Computed values

According to HSE06, Cr on Ga's site in zinc-blende GaSb (F-43m) (remark: an unsure finite-size correction; this method missed its lab check on levels) has a zero phonon line (electron capture at charge 0) of 0.60 eV.
According to r2SCAN+rVV10, the reaction Mo(CO)6 → Mo(CO)5* + CO on β-phase Si3N4(0001) covered by 6.0 OH and 6.0 NH per nm² (lateral cell area: 1.50 nm²) (remark: the slab has a lower form) has a Bader charge of the reacting O atom at the transition state of -1.48 e, a Bader charge of the reacting Mo atom at the transition state of 1.43 e and a Bader charge of the reacting C atom at the transition state of 1.09 e.
At the rev-vdW-DF2 level, the reaction TiCpCl3* + SiCl3* → TiCpCl2* + SiCl4* on Si-terminated C54-TiSi2(111) (remark: this method puts whole depositions too far uphill) shows a reaction energy (each species adsorbed separately) of 0.44 eV.
According to PBEsol ΔSCF on r2SCAN+rVV10 geometries, a Si atom (in C4H12NSi; bonded to 2 C and N, and to N of the surface) of reacted SiMe3(NMe2) (split into C4H12NSi (on Al and N) and CH3 (on Al)) on clean (10-10) surface of AlN (coverage 1.08 × 10¹⁴ cm⁻²) (remark: its lab check passed, but had no case like this; other products may be lower) has a core-level Si 2p3/2 binding energy (from the vacuum level of the adsorbate-free surface, calibrated to one measured line) of 106.25 eV.
At the r2SCAN+rVV10 level, the Ru3 cluster on a (101)-oriented α-cristobalite SiO2 substrate with a surface density of 4.9 Si-H/nm² (lowest-energy structure found, surface reactions included) (remark: this method missed its lab check; it reacts with the surface, and a lower structure may well be missing) shows a binding energy per atom against isolated adatoms (positive if bound) of 1.62 eV, an energy per atom relative to the bulk metal of 2.92 eV and a binding energy per atom against free atoms (positive if bound) of 3.76 eV.
At the r2SCAN+rVV10 level, the reaction MoO2Cl2 → MoOCl2* + O* at a full inhibitor layer of acetic acid (bound by AcOH → C2H3O2* + ½ H2; 7.6 per nm²), less one molecule per cell, on bare Ru(0001) (1.57 nm² cell) (remark: not checked against measurements; an unconfirmed saddle; the adsorbed precursor is ionized, so this holds only at about one per cell) shows an activation barrier (from the adsorbed state) of 0.29 eV.
At the rev-vdW-DF2//r2SCAN+rVV10 level, the reaction OH* + CF3COOH → O2CCF3* + H2O (surface group's replacement) on hydroxylated cubic bixbyite In2O3(111) with 3.4 bridging OH groups per nm² (1.78 nm² slab cell) (remark: not checked against measurements; the product isn't quite the equation's) shows a reaction energy (from the separated reactants to the separated products) of -0.77 eV, a reaction energy (from the separated reactants to the adsorbed products, before desorption) of -1.58 eV and a desorption energy of the gaseous product of 0.81 eV.
According to r2SCAN+rVV10 on rescaled r2SCAN geometries, the S interstitial in RuSi (#221) (most favorable position, S surrounded by 2 Si and 4 Ru atoms, supplied by H2S decomposition with H2 evolution) (remark: not checked against measurements; the small cell strains the interstitial, raising its energy) has a solution energy (without zero-point energy) of 6.83 eV and a solution energy (with zero-point energy from r2SCAN) of 6.77 eV.
At the HSE06 level, the Σ29 (520)[001] symmetric tilt grain boundary in diamond-cubic Ge (remark: not checked against measurements; may depend on the cell's size) shows a grain boundary energy of 0.431 J/m².
At the rev-vdW-DF2//r2SCAN+rVV10 level, the reaction Hf* + 4 F* + 4 Hacac(g) → Hf(acac)4(g) + 4 HF(g) at the added Hf atom (originally bonded to 6 F) on HfF4(100) with one added HfF4 unit (1.52 nm² cell) (remark: r2SCAN+rVV10 missed its lab check on which materials etch) shows an overall reaction energy per atom removed of 1.74 eV.
According to LDA, P42/nmc ZrO2 containing 3.12 cation% Gd, 3.12 cation% Sc and compensating vacancies on 1.56% of O sites (fully relaxed, single Zr30GdScO63 SQS) (remark: not checked against measurements) has a mean optical permittivity of 5.53.
According to LAK on r2SCAN geometries, an O atom (bonded to 1 In, 1 Ga and 2 Zn; 2.60 Å from the defect) at interstitial H (charge -1; as H on metal; nearest metals Zn at 1.8 Å, In at 1.9 Å, Zn at 2.5 Å, Ga at 2.8 Å and In at 3.1 Å) in InGaZnO4 in a low-density amorphous state at 5.53 g/cm³ (remark: such values missed their lab check; a learned potential made the glass; usually not the lowest form at this charge) has a quadrupole coupling C_Q of ¹⁷O of 3.68 MHz.
According to ωB97M-V//r2SCAN+rVV10, the reaction Hf* + 4 Cl* + 2 HI(g) → Hf vacancy + HfCl2I2(g) + 2 HCl(g) at a top Hf atom (originally bonded to 4 O and 3 Cl) on surface-chlorinated monoclinic HfO2(-111) (Cl coverage: 9.2 atoms/nm²) (lateral cell area of 1.31 nm²) (remark: r2SCAN+rVV10 missed its lab check on which materials etch; includes the strain of a crowded layer; may include a rearrangement of the surface) has an overall reaction energy per atom removed of 2.08 eV.
According to transition-state theory on r2SCAN+rVV10, a single Co adatom on the Cu(111) surface alloy with 25 at.% Al in the outermost layer (remark: not checked against measurements; the added element's arrangement is assumed) has a rate per path of hopping in the easiest direction (25 °C) of 6.2e+07 s⁻¹, a rate per path of hopping in the easiest direction (100 °C) of 5.2e+08 s⁻¹, a rate per path of hopping in the easiest direction (250 °C) of 5.9e+09 s⁻¹ and a rate per path of hopping in the easiest direction (400 °C) of 2.2e+10 s⁻¹.
According to HSE06 (relaxed in HSE06), a single H trapped at an O vacancy in amorphous In–Zn–O with an In:Zn cation ratio of 1:2 (mean value over the sites) (remark: a learned potential made the glass; not checked against measurements) has a reaction energy per H of filling the vacancy from H2 gas (negative if favourable) (charge 0 when empty and +1 when filled, Fermi level at the conduction band minimum) of -0.55 eV and a reaction energy per H of filling the vacancy from H2 gas (negative if favourable) (charge +2 when empty and +1 when filled, Fermi level at the conduction band minimum) of -0.28 eV.
According to RPBE ΔSCF on r2SCAN+rVV10 geometries, a C atom (in C2H5S; bonded to 2 H, C and S) of reacted EtSH (split into C2H5S (on Mo) and H (on Mo)) on Mo(110) surface with a 1/2 ML (2×1) oxygen overlayer in threefold sites (coverage 0.89 × 10¹⁴ cm⁻²) (remark: its lab check passed, but had no case like this; other products may be lower) has a core-level C 1s binding energy (from the Fermi level, calibrated to one measured line) of 284.64 eV.
At the r²SCAN level, an In atom (bonded to 5 O and 1 H; to 6 O without the defect; 2.14 Å from the defect) at an O vacancy holding one H (charge +1; as H on metal; the missing O was bonded to 3 In and 1 Ga; nearest metals In at 2.2 Å, In at 2.2 Å, In at 2.3 Å, Ga at 2.4 Å and In at 3.1 Å) in amorphous In-Ga-Zn oxide (In:Ga:Zn = 4:1:1) (remark: such values missed their lab check, which had only other elements; a learned potential made the glass) shows a quadrupole coupling C_Q of ¹¹⁵In of -135 MHz and a field-gradient asymmetry η of 0.68.
According to PBEsol, rutile-type TiO2 with 2 substitutional Al on the Ti sublattice and 1 vacancy on the O sublattice per 16-formula-unit cell ((100) epilayer, -2% biaxial strain, most stable atomic arrangement identified, sp. gr. Cm) (remark: not checked against measurements; the rutile cell can't hold a distortion that may lower it) has a strain energy relative to the stress-free cell of 23.0 meV per formula unit and a mean in-plane stress (positive if tensile) of -6.0 GPa.
At the r2SCAN+rVV10 level, Pbcn Hf0.5Zr0.5O2 with Sn on 6.25% of the cation sublattice and 3.12% of the O sublattice vacant, uncompensated (fully relaxed, single Hf15Zr15Sn2O62 SQS) shows a volume per cation site of 36.13 Å³.
At the r²SCAN level, Mo at the W position in WO3 (#14) (remark: this charge state isn't settled) shows a distance from the Mo atom to its nearest neighbour, O (charge +2) of 1.75 Å, a displacement of the Mo atom from the lattice site (charge +2) of 0.42 Å, a distance from the Mo atom to its nearest neighbour, O (charge -2) of 1.73 Å and a displacement of the Mo atom from the lattice site (charge -2) of 0.08 Å.
According to ωB97M-V//ωB97X-D3(BJ), gaseous BFBr (name: bromofluoroboron) has an adiabatic ionization energy of 7.58 eV.
At the HSE06 at r2SCAN's lattice level, Al at the Ga position paired with the H interstitial in wurtzite GaN (charge +1, Cs symmetry, local vibrational mode: the highest of 6, mainly a stretch of N-H) shows a harmonic wavenumber of 3637 cm-1.
According to binary-encounter-Bethe (BEB) theory on Hartree-Fock orbitals with an ωB97M-V threshold, gaseous AlCl3(AsH3) (name: (arsine)trichloroaluminium) (remark: not checked against measurements) has an electron-impact ionization rate coefficient (Maxwellian electrons, kT = 2 eV) of 2.6e-16 m³/s, an electron-impact ionization rate coefficient (Maxwellian electrons, kT = 3 eV) of 2.7e-15 m³/s, an electron-impact ionization rate coefficient (Maxwellian electrons, kT = 5 eV) of 2.1e-14 m³/s and an electron-impact ionization rate coefficient (Maxwellian electrons, kT = 10 eV) of 1.1e-13 m³/s.
At the r2SCAN+rVV10 level, cubic (B1) GaN with 18.8% Zn on the cation sublattice and 6.25% compensating vacancies on the N sublattice (fully relaxed, single Ga39Zn9N45 SQS) shows an effective coordination number of Ga of 5.3, a mean bond length of Ga of 2.072 Å, an effective coordination number of Zn of 5.3, a mean bond length of Zn of 2.170 Å, an effective coordination number of N of 5.5 and a mean bond length of N of 2.084 Å.
At the rev-vdW-DF2 level, an adlayer of atomic N on N/Ti-terminated TiN(100) (1.07 nm² cell) (remark: the surface itself rearranges) shows a work function (3.7 per nm²) of 4.55 eV, a mean Bader charge per adsorbate (3.7 per nm²) of -0.88 e, a work function (5.6 per nm²) of 5.01 eV, a mean Bader charge per adsorbate (5.6 per nm²) of -0.81 e, a work function (7.5 per nm²) of 5.43 eV and a mean Bader charge per adsorbate (7.5 per nm²) of -0.78 e.
At the TASK level, interstitial H near the interface of HfO2 on In-terminated InP(001) (1.5 Å into the InP from interface 2, the lower cation-terminated (001) face of InP against HfO2, bonded to 1 P at charge +1, bonded to 1 P at charge -1) (remark: one site in one model; the same calculation in HSE06 missed its lab check) shows a transition level above valence band of InP (+1/-1) of 1.69 eV.
According to r2SCAN+rVV10, ZrCp(NMe2)3 adsorbed on hydroxylated anatase TiO2(001), with 4.7 terminal OH per nm² (not dissociated, surface concentration 0.78E14 cm-2) (remark: the real surface's reconstruction is left out; at best metastable, as a reacted form is lower in r2SCAN+rVV10) has a net Bader charge on the adsorbate of 0.21 e and a vacuum level shift on adsorption of -1.35 eV.
At the r²SCAN level, one N atom replacing one O atom in amorphous In-Ga-Zn oxide (In:Ga:Zn atomic ratio 4:2:3) (charge +1, as N bonded to an O, with O bonded to Ga at 1.94 Å, In at 2.42 Å, In at 2.60 Å, and N bonded to Zn at 2.03 Å, In at 2.16 Å, In at 2.17 Å) (remark: a learned potential made the glass) shows a O-N bond length of 1.536 Å, a highest harmonic wavenumber of the defect's atoms, with the host held of 748 cm-1, a Bader charge of that O of -0.93 e and a Bader charge of that N of -0.89 e.
At the r²SCAN level, an N dangling bond (backed by three Ga) with added H near the interface of SiO2 on the polar faces of GaN (SiO2/GaN interface 2, nitrogen-polar (000-1) orientation of the GaN, 1.0 Å into the GaN) (remark: one site in one model; a lower structure may be missing; not checked against measurements) shows a binding energy (positive if bound) relative to interstitial H 4.8 Å into the GaN (Fermi level at the VBM of GaN) of 2.41 eV, a binding energy (positive if bound) relative to interstitial H 4.8 Å into the GaN (Fermi level at mid-gap of GaN) of 3.58 eV and a binding energy (positive if bound) relative to interstitial H 4.8 Å into the GaN (Fermi level at the CBM of GaN) of 3.30 eV.
According to harmonic transition-state theory on rev-vdW-DF2, the surface reaction SiHI* → SiI* + H* on the Si-terminated IrSi(011) surface (axes b < a < c) (remark: this method missed its lab check on barriers; an adsorbate has partly split; the saddle has no imaginary mode on a rigid slab) has a log10 of the backward rate constant in s⁻¹ (300 °C, per site at unit coverages) of 9.5.
According to r²SCAN, P at the Si position paired with the N interstitial in 4H-SiC (4H polytype, charge 0, Cs symmetry, local vibrational mode: the highest of 3, an asymmetric C-N-P stretch) has a harmonic wavenumber of 1378 cm-1, a harmonic wavenumber (¹⁵N in place of ¹⁴N at the defect's N) of 1347 cm-1 and a harmonic wavenumber (¹³C in place of ¹²C at a C 1.42 Å from the defect's N) of 1367 cm-1.
At the a collision-limit estimate on r2SCAN-D4//PBE0-D3(BJ) level, the gas-phase reaction Ta(SiH3)Cl4 → TaCl4 + SiH3 (remark: not checked against measurements) shows a log10 of an upper bound on the high-pressure rate constant in s⁻¹ (200 °C) of -1.7, a log10 of an upper bound on the high-pressure rate constant in s⁻¹ (300 °C) of 1.7 and a log10 of an upper bound on the high-pressure rate constant in s⁻¹ (400 °C) of 4.0.